DFT results

1. baddeleyite (ZrO₂), W atom occupying a Zr lattice site (W_Zr), charge -1, spin 3/2, about C1 symmetry, nucleus: O with 2 Zr at 2.04 to 2.13 Å and 1 W at 2.12 Å, 2.12 Å from the atom with the most spin: r²SCAN on HSE06 geometries eQV_zz/h at the ¹⁷O nucleus -2.09 MHz, local spin population from Voronoi analysis 0.081 electrons
2. amorphous In-Zn mixed oxide with a molar In-to-Zn ratio of 5:1, Zn atom (bonded to 5 O; to 4 O without the defect; 2.53 Å from the defect) at interstitial H (charge -1; as a hydroxyl; nearest metals Zn at 2.5 Å, In at 2.6 Å, In at 2.6 Å, In at 2.7 Å and In at 3.1 Å): r2SCAN (remark: such values missed their lab check; a learned potential made the glass; it may ionize in a larger cell; metals trap two of the electrons, and in HSE06 such forms are almost never as stable as charge +1; includes a lasting rearrangement of the glass) zinc-67 quadrupolar coupling C_Q 8.1 MHz, electric-field-gradient (EFG) asymmetry η 0.81
3. amorphous 3:1:1 indium-gallium-zinc oxide, In atom (bonded to 5 O; 3.37 Å from the defect) at interstitial H (charge -1; as H on metal; nearest metals Ga at 1.8 Å, In at 1.9 Å, Zn at 3.0 Å, In at 3.4 Å and In at 3.4 Å): r2SCAN (remark: such values missed their lab check, which had only other elements; a learned potential made the glass; usually not the lowest form at this charge) ¹¹⁵In quadrupolar coupling constant C_Q -65 MHz, electric-field-gradient (EFG) asymmetry η 0.56
4. the reaction Co(acac)3* → Co(CH3C(O)CHC(CH2)O)(acac)2* + H* on Si-terminated CoSi2(111) precovered with 2.0 N(CH3)2 per nm², 1.49 nm² cell, acac: acetylacetonate: harmonic transition-state theory on optB88-vdW//rev-vdW-DF2 (remark: the same calculation in rev-vdW-DF2 missed its lab check on clean surfaces' barriers; may be too fast, as any rise to the separated fragments isn't counted) base-10 logarithm of the forward reaction rate constant in s⁻¹ at 200 °C -2.5, base-10 logarithm of the forward reaction rate constant in s⁻¹ at 300 °C -0.2, base-10 logarithm of the forward reaction rate constant in s⁻¹ at 400 °C 1.5, log10 of the reactive sticking probability at 300 °C, assuming no blocking by the layer -8.5
5. Ga₂O₃ (amorphous), O atom (bonded to 3 Ga; 2.44 Å from the defect) at an O vacancy holding one H (charge -1; as H on metal; the missing O was bonded to 3 Ga; nearest metals Ga at 1.9 Å, Ga at 2.0 Å, Ga at 2.2 Å, Ga at 3.0 Å and Ga at 3.2 Å): LAK on r²SCAN geometries (remark: such values missed their lab check; a learned potential made the glass; metals trap two of the electrons) ¹⁷O QCC (C_Q) 4.12 MHz
6. bare Co(0001), Al atom (in CH3Al; bonded to C, and to 3 Co of the surface) of reacted AlHMe2 (split into CH3Al (on Co), H (on Co) and CH3 (on Co)), coverage 1.19 per nm²: r²SCAN ΔSCF on r²SCAN+rVV10 geometries (remark: not checked against measurements; other products may be lower) core-level Al 2p3/2 binding-energy shift (relative to Al bonded to H and 2 C in gaseous AlHMe2, after adding the adsorbate-free surface's work function) -2.29 eV, initial-state part of the Al 2p3/2 shift (relative to Al bonded to H and 2 C in gaseous AlHMe2, after adding the adsorbate-free surface's work function) 1.40 eV, final-state (screening) part of the Al 2p3/2 shift (relative to Al bonded to H and 2 C in gaseous AlHMe2, after adding the adsorbate-free surface's work function) -3.69 eV
7. Cu₂Al₃ in P3̄m1, no. 164, anti-site disordering, long-range order parameter S = 0.00, with 1 fully ordered and 0 fully disordered: PBEsol (remark: the lattice partly rebuilt itself on relaxing; a cell changed shape, which a film might not allow; not fully relaxed) theoretical density 4.72 g/cm^3, volume change relative to the perfect crystal with the same number of lattice sites (uncertainty at least 0.5 percentage points) 0.7 %
8. second intermediate in the aqueous cleavage of the Si-O bond of SiF3-OHf(OH)3 (a cluster model of a silicate of Hf) by water (helped by H3PO4), 3 further explicit waters, etchant at 1 mol/L, associative path; at this point: adduct: ωB97M-V/SMD//B3LYP-D4 Si(central)–O(leaving) Wiberg index 0.62, intrinsic atomic orbital partial charge on the central silicon atom 2.01 e, IAO charge on the leaving O -0.85 e
9. HfZrO₄ in Pc, no. 7, Sb atom occupying a Hf lattice site (Sb_Hf), polar orthorhombic phase, Hf and Zr in alternate (001) planes, charge 0, spin 1/2, about C1 symmetry, nucleus: O with 2 Zr at 2.16 to 2.27 Å, 1 Sb at 2.17 Å and 1 Hf at 2.25 Å, 2.17 Å from the atom with the most spin: PBEsol on HSE06 geometries (remark: this charge is never the stable one) ¹⁷O A_iso -65.2 MHz, A_dip(¹⁷O) (A∥ = A_iso + 2A_dip) -16.8 MHz, eQV_zz/h at the ¹⁷O nucleus -2.41 MHz, local spin population from Voronoi analysis 0.112 electrons
10. H/GaAs(110) with 8.9 H atoms nm⁻² adsorbed on the originally clean surface, A = 1.35 nm² per surface cell: RPBE//r²SCAN+rVV10 (remark: r2SCAN+rVV10 missed its lab check on level shifts) ΔV_vac relative to the unmodified surface, referenced to the bulk-like potential in the slab interior -0.11 eV
11. dissociation of adsorbed IrH(PF₃)₄ into adsorbed Ir(PF₃)₄ and H on PF₃-precovered Ir(111) (1.9 PF₃ per nm²), lateral cell area: 1.61 nm²: harmonic transition-state theory on r²SCAN+rVV10//rev-vdW-DF2 (remark: the same calculation in rev-vdW-DF2 missed its lab check on clean surfaces' barriers; any barrier to entering the layer is left out; no saddle, as the path falls straight to the products; may be too fast, as any rise to the separated fragments isn't counted; further bonds break past the saddle) log10 of the reactive sticking probability at 300 °C, assuming no blocking by the layer 0.0
12. adsorbate-free NiAl(110), ordered monolayer of the phosphonic acid C4H11O3P (R-PO(OH)2 → RPO3* + H2, R = butyl), Γ = 3.46 molecules nm⁻², 2/cell: optB88-vdW on rev-vdW-DF2 geometries (remark: this kind of calculation missed its lab check; such changes were mostly too negative; noisy by about 0.05 eV; the molecules pull a cation off the surface, and may etch it) work function change upon coating -1.73 eV
13. silver replacing one silicon atom in the outermost layer of the (0001) surface of Ti₅Si₃ terminated by silicon and titanium, silver relaxes away from the ideal site: rev-vdW-DF2 height of Ag relative to the top atomic plane of the clean surface 0.78 Å, off-site displacement of Ag 0.82 Å, nearest-neighbor Ag–Ti distance 2.78 Å, q_Bader(Ag) -0.72 e, largest atomic displacement in the host lattice 0.45 Å
14. α-Al2O3 in R-3c, Ga on Al's site next to interstitial H, charge 0, spin 1/2, about C3 symmetry, nucleus: Al with 6 O at 1.85 to 1.98 Å, 3.67 Å from the atom with the most spin, mean of 3 alike, the lower in isotropic coupling's size of 2 such: PBEsol on HSE06 geometries (remark: this charge is never the stable one; the isotropic part lacks core polarization) ²⁷Al Fermi contact coupling A_iso 3.69 MHz, ²⁷Al anisotropic hyperfine constant b (A∥ = a + 2b) 0.61 MHz
15. Ru(0001), with a full layer of H in fcc hollows, Ga atom (in a molecule with no bond to the surface; bonded to 3 C) of intact adsorbed GaEt3, coverage 0.99 per nm²: PBEsol ΔSCF on r²SCAN+rVV10 geometries (remark: not checked against measurements; a charge-transfer final state, so the main line may lie higher) ΔBE(Ga 2p3/2) + Φ(adsorbate-free surface), relative to Ga coordinated to 3 C in gaseous GaEt3 -1.58 eV
16. AlN, C atom occupying a N lattice site paired with a Hf atom occupying an Al lattice site (C_N–Hf_Al), charge 0, C3v symmetry, atom: the defect's C, with 3 Al and 1 Hf as neighbours: HSE06 at r²SCAN's lattice Einstein frequency along the stiffest axis (all other atoms fixed) 772 1/cm